Simulation summary

Within DFT-r2SCAN, rhombohedral CdSnAsSb (space group R3m, no. 160) (using the ZnSnAsSb cell parameters) is found to have an average nearest-neighbor distance of 2.585 angstrom and an avg. NN distance at the Cd site (4 neighbors) of 2.600 angstrom. Within DFT-r2SCAN, rhombohedral ordered Mg0.2Zn0.8S0.6Se0.4 (space group R3m, no. 160) (using the CdZn4S3Se2 cell parameters) is found to have an average nearest-neighbor distance of 2.399 angstrom and an avg. NN distance at the Mg site (4 neighbors) of 2.497 angstrom. chalcopyrite CuBSe2 (space group I-42d) (+1.5% biaxial strain in the (001) plane, other dimensions held) was studied in DFT-r2SCAN, where its average nearest-neighbor distance equals 2.183 angstrom, its minimum first-shell coordination distance d_min of B equals 2.107 angstrom and its longest B bond length in the first coordination shell equals 2.107 angstrom. Within DFT-r2SCAN, orthorhombic silver orthothiophosphate (space group Pmn21, no. 31) (+1% biaxial (100) strain at constant perpendicular cell length) is found to have an average nearest-neighbor distance of 2.245 angstrom, a minimum first-shell coordination distance d_min of S of 2.052 angstrom and a longest S bond length in the first coordination shell of 2.076 angstrom. monoclinic Pb2Sn2HgSe5 (space group Cm, no. 8) (using the Pb2Sn2HgS5 cell parameters) was studied in DFT-r2SCAN, where its average nearest-neighbor distance equals 2.725 angstrom and its mean first-shell distance at the Se site equals 2.932 angstrom. Within DFT-r2SCAN, monoclinic BaAgAsSe3 (space group P21/m, no. 11) (using the BaAgSbSe3 cell parameters) is found to have an average nearest-neighbor distance of 2.717 angstrom and an avg. NN distance at the As site (6 neighbors) of 2.846 angstrom. orthorhombic ordered AlAs0.8Sb0.2 (space group Imm2, no. 44) (using the Ga5As4Sb cell parameters) was studied in DFT-r2SCAN, where its average nearest-neighbor distance equals 2.471 angstrom and its avg. NN distance at the Al site (4 neighbors) equals 2.496 angstrom. W3Ge (space group Pm-3n) (on the lattice of Cr3Ge) was studied in DFT-r2SCAN, where its average nearest-neighbor distance equals 2.340 angstrom and its avg. NN distance at the W site (14 neighbors) equals 2.642 angstrom. Within DFT-r2SCAN, tetragonal SrTiPd2Al (space group I-4m2, no. 119) (using the SrScPd2Al cell parameters) is found to have an average nearest-neighbor distance of 2.763 angstrom and an avg. NN distance at the Ti site (4 neighbors) of 2.611 angstrom. Within DFT-r2SCAN, trigonal ordered Ba0.5Sr0.5CaOTe (space group P3m1, no. 156) (+3.6% biaxial (0001) strain at constant perpendicular cell length) is found to have an average nearest-neighbor distance of 2.519 angstrom, a minimum first-shell coordination distance d_min of Te of 3.049 angstrom and a longest Te bond length in the first coordination shell of 3.050 angstrom. Within DFT-r2SCAN, tetragonal LaPt4Zn2 (space group I4/mmm, no. 139) (using the LaNi4Zn2 cell parameters) is found to have an average nearest-neighbor distance of 2.562 angstrom and an avg. NN distance at the Pt site (11 neighbors) of 2.690 angstrom. Within DFT-PBEsol, cubic TiGe (space group P213, no. 198) (using the CrGe cell parameters) is found to have an average nearest-neighbor distance of 2.470 angstrom and an avg. NN distance at the Ti site (13 neighbors) of 2.691 angstrom. Within DFT-r2SCAN, triclinic AlZn2SbSO5 (space group P1, no. 1) (using the ScZn2SbSO5 cell parameters) is found to have an average nearest-neighbor distance of 2.009 angstrom and an avg. NN distance at the Al site (5 neighbors) of 2.037 angstrom. orthorhombic Zr3VC4 (space group Cmmm, no. 65) (using the Zr3TaC4 cell parameters) was studied in DFT-r2SCAN, where its average nearest-neighbor distance equals 2.286 angstrom and its avg. NN distance at the V site (6 neighbors) equals 2.251 angstrom. Mg3NSb (space group Pm-3m) (on the lattice of Mg3NBi) was studied in DFT-r2SCAN, where its average nearest-neighbor distance equals 2.375 angstrom and its avg. NN distance at the Sb site (12 neighbors) equals 3.102 angstrom. rhombohedral LaZnSbN (space group R3m, no. 160) (using the LaZnAsN cell parameters) was studied in DFT-r2SCAN, where its average nearest-neighbor distance equals 2.174 angstrom and its avg. NN distance at the Sb site (3 neighbors) equals 2.601 angstrom. Within r2SCAN+D3(BJ), trigonal Se (space group P3121) (at 2 GPa) (remark: doubtful: two programs disagree under rev-vdW-DF2) is found to have an average nearest-neighbor distance of 2.398 angstrom, a minimum first-shell coordination distance d_min of Se of 2.398 angstrom, a longest Se bond length in the first coordination shell of 2.398 angstrom and a relative volume variation of -9.592 %. orthorhombic scandium orthoniobate (space group Pnc2, no. 30) (using the AlNbO4 cell parameters) was studied in DFT-r2SCAN, where its average nearest-neighbor distance equals 1.889 angstrom and its avg. NN distance at the Sc site (6 neighbors) equals 2.041 angstrom. CaTiPd2 (space group P4/mmm) (on the lattice of CaTiNi2) was studied in DFT-r2SCAN, where its average nearest-neighbor distance equals 2.693 angstrom and its avg. NN distance at the Pd site (5 neighbors) equals 2.655 angstrom. monoclinic ordered Ge0.875Si0.125 (space group Cm, no. 8) ([100]–[010] shear strain: +6.75%) was studied in DFT-r2SCAN, where its average nearest-neighbor distance equals 2.420 angstrom, its minimum first-shell coordination distance d_min of Ge equals 2.404 angstrom and its longest Ge bond length in the first coordination shell equals 2.473 angstrom. MgGa2PbN4 (space group Pmm2) (on the lattice of MgGa2SnN4) was studied in DFT-r2SCAN, where its average nearest-neighbor distance equals 1.968 angstrom and its avg. NN distance at the Pb site (4 neighbors) equals 2.154 angstrom. Within DFT-r2SCAN, tetragonal Au5InSb (space group P4/mmm, no. 123) (using the Pd5InSb cell parameters) is found to have an average nearest-neighbor distance of 2.707 angstrom and a mean first-shell distance at the Au site of 2.811 angstrom. Within DFT-r2SCAN, Zr5TiSn2 (space group I4/mmm) (+3% shear strain between [001] and [110]) is found to have an average nearest-neighbor distance of 3.085 angstrom, a minimum first-shell coordination distance d_min of Zr of 3.085 angstrom and a longest Zr bond length in the first coordination shell of 3.179 angstrom. Within DFT-r2SCAN, tetragonal ordered In0.2Ga0.8As (space group I-4, no. 82) (using the InGa4P5 cell parameters) is found to have an average nearest-neighbor distance of 2.383 angstrom and an avg. NN distance at the As site (4 neighbors) of 2.401 angstrom. cubic MnCoNiTl (space group F-43m, no. 216) (using the MnCoNiSn cell parameters) was studied in DFT-r2SCAN, where its average nearest-neighbor distance equals 2.614 angstrom and its avg. NN distance at the Tl site (8 neighbors) equals 2.614 angstrom. Within DFT-r2SCAN, hexagonal W2Nb3C5 (space group P-6m2, no. 187) (using the W2Mo3C5 cell parameters) is found to have an average nearest-neighbor distance of 2.176 angstrom and an avg. NN distance at the Nb site (6 neighbors) of 2.223 angstrom. InAl2P3 (space group Pmn21) (on the lattice of InAl2As3) was studied in DFT-r2SCAN, where its average nearest-neighbor distance equals 2.472 angstrom and its avg. NN distance at the P site (4 neighbors) equals 2.520 angstrom. IrAg3 (space group Cmmm) (on the lattice of IrRh3) was studied in DFT-r2SCAN, where its average nearest-neighbor distance equals 2.693 angstrom and its avg. NN distance at the Ag site (12 neighbors) equals 2.694 angstrom. FeNi3Al4 (space group P4/mmm) (+2.4% biaxial strain in the (100) plane, other dimensions held) was studied in DFT-r2SCAN, where its average nearest-neighbor distance equals 2.501 angstrom, its minimum first-shell coordination distance d_min of Fe equals 2.470 angstrom and its longest Fe bond length in the first coordination shell equals 2.470 angstrom. monoclinic RbC2O2 (space group C2/m, no. 12) (using the CsC2O2 cell parameters) was studied in DFT-PBEsol, where its average nearest-neighbor distance equals 1.622 angstrom and its avg. NN distance at the Rb site (6 neighbors) equals 3.063 angstrom. ZnMgPtSb (space group F-43m) (on the lattice of LiMgPtSb) was studied in DFT-r2SCAN, where its average nearest-neighbor distance equals 2.806 angstrom and its avg. NN distance at the Zn site (8 neighbors) equals 2.806 angstrom. Within DFT-r2SCAN, tetragonal KTlH2Br4 (space group I422, no. 97) (using the KTlH2Cl4 cell parameters) is found to have an average nearest-neighbor distance of 2.077 angstrom and a mean first-shell distance at the Br site of 1.682 angstrom.